{"compound": "NixZn1−xWO4 (x = 0.75)", "space_group": "P2/c", "system": "randomly substituted solid solution", "method": "r2SCAN+U", "mean abs. μ_spin in Ni spheres [Bohr magnetons]": 1.71}
{"compound": "Ti3VO7", "space_group": "P1", "system": "random alloy", "method": "r2SCAN+U", "mean abs. μ_spin in Ti spheres [Bohr magnetons]": 0.21, "mean abs. μ_spin in V spheres [Bohr magnetons]": 1.63}
{"compound": "Cu2Zn0.5Mn0.5SiSe4", "space_group": "Pmn2_1", "system": "randomly substituted solid solution", "method": "r2SCAN", "mean abs. μ_spin in Mn spheres [Bohr magnetons]": 4.26}
{"compound": "Sr2V0.733Rh0.267O4", "space_group": "I4/mmm", "system": "randomly substituted solid solution", "method": "r2SCAN+U", "mean abs. μ_spin in V spheres [Bohr magnetons]": 0.51}